First-principles data

crystal, space group, system, theory, remark, result
CoYSi, Pnma, (101)-oriented surface, RPBE, "on (101), next to Co and Y", DFT-RPBE N2 dissociation barrier starting from the gas-phase molecule 0.03 eV
WTa6TiP8, Cmm2, (001)-oriented surface, RPBE, "on the TiW side of (001), with the saddle 0.34 eV below the gas", DFT-RPBE N2 dissociation barrier starting from the gas-phase molecule 0.00 eV
Bi3La4Te, I4/mmm, (001)-oriented surface, RPBE, "on the La2BiTe side of (001), next to Bi and La", DFT-RPBE N2 dissociation barrier starting from the gas-phase molecule 2.37 eV
NiLa2Si2, Cmcm, (010)-oriented surface, RPBE, on (010), DFT-RPBE N2 dissociation barrier starting from the gas-phase molecule 0.00 eV
InNiLaH2, Amm2, (010)-oriented surface, RPBE, "on (010), nearest to In and Ni", DFT-RPBE N2 dissociation barrier starting from the gas-phase molecule 0.94 eV; transition-state energy ETS for dissociative adsorption of N2 with the RPBE functional 0.94 eV; DFT-RPBE energy of side-by-side N2 dissociation products -0.61 eV
CoCaSi, Pnma, (101)-oriented surface, RPBE, "on (101), next to Ca, Co and Si", DFT-RPBE N2 dissociation barrier starting from the gas-phase molecule 0.31 eV; RPBE activation energy for N2* dissociation 1.29 eV; transition-state energy ETS for dissociative adsorption of N2 with the RPBE functional 0.31 eV; DFT-RPBE energy of side-by-side N2 dissociation products -0.90 eV
Mo2P, Pnnm, (421)-oriented surface, RPBE, "on (421), nearest to Mo", DFT-RPBE N2 dissociation barrier starting from the gas-phase molecule 0.09 eV
Ni4YGe, Cmmm, (010)-oriented surface, RPBE, "on the YGe side of (010), next to Ge, Ni and Y", DFT-RPBE N2 dissociation barrier starting from the gas-phase molecule 1.75 eV; RPBE activation energy for N2* dissociation 1.94 eV; transition-state energy ETS for dissociative adsorption of N2 with the RPBE functional 1.75 eV; DFT-RPBE energy of side-by-side N2 dissociation products 0.47 eV